Computed values

## Tl2Ta3NbO11 (C2/c)
G₀W₀@r2SCAN results
theoretical excess of the least direct gap over the band gap by G0W0, before the exciton: 0.07 eV

## wolframite InTaO4
G₀W₀@r2SCAN results
theoretical excess of the least direct gap over the band gap by G0W0, before the exciton: 0.21 eV

## uzonite (As4S5)
G₀W₀@r2SCAN results
theoretical excess of the least direct gap over the band gap by G0W0, before the exciton: 0.37 eV

## GeSe2 (I-42d)
G₀W₀@r2SCAN results
theoretical excess of the least direct gap over the band gap by G0W0, before the exciton: 0.06 eV